DFT results

compound & symmetry & system & method & remark & result \\
\hline
monoclinic ZrO2 & P21/c & Sc on Zr's site next to Ti on Zr's site, charge 0, spin 1/2, about C1 symmetry, nucleus: O with 2 Zr at 2.18 to 2.26 Å and 1 Sc at 2.19 Å, with the most spin & r2SCAN on HSE06 geometries & a lower, rearranged state exists; in a test radical the isotropic part was over 25% off the all-electron value & isotropic ¹⁷O hyperfine constant A$_{iso}$ -82.9 MHz; ¹⁷O anisotropic HFCC A$_{aniso}$ (A∥ = A$_{iso}$ + 2A_aniso) -106 MHz \\
zircon (ZrSiO$_4$) & - & V$_{\mathrm{O}}$-N$_{\mathrm{O}}$, charge +2, spin 1/2, about Cs symmetry, nucleus: O with 1 Si at 1.63 Å and 2 Zr at 2.13 to 2.31 Å, 2.72 Å from the atom with the most spin, mean of 2 alike & PBEsol on HSE06 geometries & - & isotropic ¹⁷O hyperfine constant A$_{iso}$ -10.9 MHz; ¹⁷O anisotropic HFCC A$_{aniso}$ (A∥ = A$_{iso}$ + 2A_aniso) -6.81 MHz; e²qQ/h for ¹⁷O -2.36 MHz; net unpaired spin inside the atomic Voronoi polyhedron 0.042 electrons \\
beta-Ga2O3 & C2/m & Cd on Ga's site, charge 0, spin 1/2, on the Ga site with 6 O at a mean 2.00 Å, about C1 symmetry, nucleus: O with 2 Ga at 1.88 to 2.02 Å and 1 Cd at 2.17 Å, with the most spin & HSE06 & - & isotropic ¹⁷O hyperfine constant A$_{iso}$ -37.6 MHz; ¹⁷O anisotropic HFCC A$_{aniso}$ (A∥ = A$_{iso}$ + 2A_aniso) -82.5 MHz; e²qQ/h for ¹⁷O -9.20 MHz; η$_{EFG}$ 0.79; net unpaired spin inside the atomic Voronoi polyhedron 0.522 electrons; spin-up minus spin-down s occupation in the atom's PAW sphere 0.009 electrons \\
ferroelectric orthorhombic HfO$_2$ & - & Si$_{\mathrm{Hf}}$-Sc$_{\mathrm{Hf}}$, charge 0, spin 1/2, about C1 symmetry, nucleus: O with 3 Hf at 2.01 to 2.22 Å, 2.77 Å from the atom with the most spin & PBEsol on HSE06 geometries & a lower, rearranged state exists; the electron may be partly the host's own & isotropic ¹⁷O hyperfine constant A$_{iso}$ -4.98 MHz; ¹⁷O anisotropic HFCC A$_{aniso}$ (A∥ = A$_{iso}$ + 2A_aniso) -8.30 MHz; e²qQ/h for ¹⁷O 1.57 MHz; net unpaired spin inside the atomic Voronoi polyhedron 0.051 electrons \\
ordered Hf$_{0.5}$Zr$_{0.5}$O$_2$ & Pc & Si$_{\mathrm{Hf}}$-Ga$_{\mathrm{Hf}}$, polar orthorhombic phase, Hf and Zr in alternate (001) planes, charge 0, spin 1/2, about C1 symmetry, nucleus: O with 1 Ga at 1.89 Å, 1 Zr at 2.15 Å and 1 Hf at 2.22 Å, 2.99 Å from the atom with the most spin & DD-PBE0 on HSE06 geometries & a lower, rearranged state exists & isotropic ¹⁷O hyperfine constant A$_{iso}$ -3.14 MHz; ¹⁷O anisotropic HFCC A$_{aniso}$ (A∥ = A$_{iso}$ + 2A_aniso) -3.14 MHz; e²qQ/h for ¹⁷O -4.00 MHz; net unpaired spin inside the atomic Voronoi polyhedron 0.017 electrons \\
A-type La$_2$O$_3$ & - & N$_{\mathrm{O}}$-N$_{\mathrm{O}}$, charge -1, spin 1/2, on the O site with 6 La at a mean 2.73 Å and the O site with 4 La at a mean 2.39 Å, about Cs symmetry, nucleus: O with 4 La at 2.37 to 2.45 Å, 3.07 Å from the atom with the most spin & PBEsol on HSE06 geometries & this charge is never the stable one & isotropic ¹⁷O hyperfine constant A$_{iso}$ -2.33 MHz; ¹⁷O anisotropic HFCC A$_{aniso}$ (A∥ = A$_{iso}$ + 2A_aniso) -4.06 MHz; e²qQ/h for ¹⁷O -0.70 MHz; net unpaired spin inside the atomic Voronoi polyhedron 0.028 electrons \\
cubic MgO & Fm$\bar{3}$m & V$_{\mathrm{Mg}}$-Li$_{\mathrm{Mg}}$, charge -1, spin 1, about C2v symmetry, nucleus: O with 6 Mg at 2.08 to 2.14 Å, 2.93 Å from the atom with the most spin, mean of 4 alike & HSE06 & - & isotropic ¹⁷O hyperfine constant A$_{iso}$ -0.95 MHz; ¹⁷O anisotropic HFCC A$_{aniso}$ (A∥ = A$_{iso}$ + 2A_aniso) -2.07 MHz; e²qQ/h for ¹⁷O -0.57 MHz; η$_{EFG}$ 0.68; net unpaired spin inside the atomic Voronoi polyhedron 0.021 electrons; local p-channel spin population (PAW-sphere projection) 0.020 electrons \\
alpha-Al$_2$O$_3$ & R$\bar{3}$c & Zr$_{\mathrm{Al}}$-F$_{\mathrm{O}}$, charge +1, spin 1/2, about C1 symmetry, nucleus: O with 3 Al at 1.83 to 1.99 Å and 1 Zr at 2.16 Å, 2.16 Å from the atom with the most spin & DD-PBE0 on HSE06 geometries & - & isotropic ¹⁷O hyperfine constant A$_{iso}$ -2.24 MHz; ¹⁷O anisotropic HFCC A$_{aniso}$ (A∥ = A$_{iso}$ + 2A_aniso) -5.26 MHz; e²qQ/h for ¹⁷O 2.68 MHz; net unpaired spin inside the atomic Voronoi polyhedron 0.051 electrons \\
low quartz (SiO$_2$) & - & Li$_{\mathrm{i}}$-Zr$_{\mathrm{Si}}$, charge 0, spin 1/2, about C2 symmetry, nucleus: O with 1 Si at 1.58 Å, 1 Li at 1.82 Å and 1 Zr at 2.08 Å, 2.08 Å from the atom with the most spin, mean of 2 alike & r2SCAN on HSE06 geometries & in a test radical the isotropic part was over 25% off the all-electron value & isotropic ¹⁷O hyperfine constant A$_{iso}$ -15.1 MHz; ¹⁷O anisotropic HFCC A$_{aniso}$ (A∥ = A$_{iso}$ + 2A_aniso) -4.55 MHz \\